Calculated properties

Within DFT (r2SCAN), interstitial N near the a-Al₂O₃/a-InGa₃Zn₂O₈ interface (0.7 Å into the amorphous InGa3Zn2O8 from interface 2, bonded to 1 In + 2 O at charge +3, bonded to 1 Ga + 1 O + 2 Zn at charge -1) (remark: one site in one model; the glass itself may hold the carrier; includes a wider rearrangement of the stack; the same calculation in HSE06 missed its lab check) is found to have a (+2/+1) charge transition level above the VBM of amorphous InGa₃Zn₂O₈ of 1.33 eV and a (+1/0) charge transition level above the VBM of amorphous InGa₃Zn₂O₈ of 1.47 eV.